DFT results

ZnPtO3 (space group R3c) was studied in r2SCAN+D3(BJ), where its harmonic mean of the directional hole effective masses equals 1.894 m0 and its frequency of the highest optical mode at Γ in the computed cell equals 649.8 1/cm. Ba3GeS2O3 (space group R3m) was studied in GGA-PBEsol, where its harmonic mean of the directional hole effective masses equals 0.694 m0, its VRH shear modulus G equals 19.67 GPa, its modulus of elasticity (Hill average) equals 51.81 GPa, its frequency of the highest optical mode at Γ in the computed cell equals 650.6 1/cm, its Poisson's ratio (Voigt–Reuss–Hill average) equals 0.317 and its longitudinal sound velocity vl (polycrystalline) equals 3.955 km/s. Within r²SCAN, Ca3Sn2PbTe6 (space group C2/m) is found to have a harmonic mean of the directional hole effective masses of 0.079 m0 and an energy relative to the composition-weighted average of CaSnTe2 and CaPbTe2 in their P4/mmm forms of 0.595 meV per atom. Within GGA-PBEsol, RbLi2P (space group R-3m) is found to have a harmonic mean of the directional hole effective masses of 0.404 m0, a VRH shear modulus G of 15.87 GPa, a modulus of elasticity (Hill average) of 38.76 GPa, an elastic stiffness constant C11 of 78.98 GPa and an elastic stiffness constant C12 of 12.22 GPa. Pb2GeS2Se (space group I4/mmm) was studied in r²SCAN, where its harmonic mean of the directional hole effective masses equals 0.152 m0. MgZnPt2O6 (space group R3) was studied in r2SCAN+D3(BJ), where its harmonic mean of the directional hole effective masses equals 1.886 m0, its frequency of the highest optical mode at Γ in the computed cell equals 653.1 1/cm and its energy relative to the composition-weighted average of MgPtO3 and ZnPtO3 in their R3c forms equals 2.291 meV per atom. Within r²SCAN, SrPbO2 (space group Pmmn) (remark: doubtful: two programs disagree under PBEsol) is found to have a harmonic mean of the directional hole effective masses of 1.398 m0. KAgMgSeS (space group P-1) was studied in r²SCAN (remark: doubtful), where its harmonic mean of the directional hole effective masses equals 0.716 m0. Sc2InYN4 (space group C2/m) was studied in DFT-LDA, where its harmonic mean of the directional hole effective masses equals 0.528 m0. Ge6SiO8 (space group F-43m) was studied in WC (remark: doubtful), where its harmonic mean of the directional hole effective masses equals 4.087 m0. Within AM05, Mg4ZnO5 (space group R-3m) is found to have a harmonic mean of the directional hole effective masses of 1.180 m0. Within GGA-PBEsol, YCd2PO6 (space group R-3) is found to have a harmonic mean of the directional hole effective masses of 3.143 m0, a VRH shear modulus G of 81.09 GPa, a modulus of elasticity (Hill average) of 212.6 GPa, a Poisson's ratio (Voigt–Reuss–Hill average) of 0.311 and a longitudinal sound velocity vl (polycrystalline) of 6.700 km/s.